DFT results

1. amorphous InGaZnO4 of low density (5.53 g/cm³), O atom (neighbours In at 2.10 Å (which has 5 O), In at 2.17 Å (5 O), In at 2.26 Å (6 O), In at 2.35 Å (6 O); 2.31 Å from the defect) at an O vacancy (charge +2; the missing O was bonded to 2 In and 2 Ga; nearest metals In at 2.3 Å, Ga at 2.5 Å, In at 2.6 Å, Ga at 3.0 Å and Ga at 3.3 Å): r2SCAN with half a core hole (remark: such values missed their lab check; a learned potential made the glass) O K-edge absorption onset shift relative to the same atom without the defect -0.39 eV, shift of the intensity-weighted mean energy of the O K-edge absorption vs. the same atom with the defect absent -0.54 eV